We ran r2SCANh on Cd3S2Te (space group P63mc) and found that its computed band gap is 0.83 eV.

We ran PET-OMAD-S (machine-learned potential) on monoclinic Al4N3P (space group Pm, No. 6) (+3% equibiaxial strain in (001)) and found that its energy relative to the unstrained cell is 18.72 meV/atom and its mean in-plane stress, positive in tension is 7.720 GPa.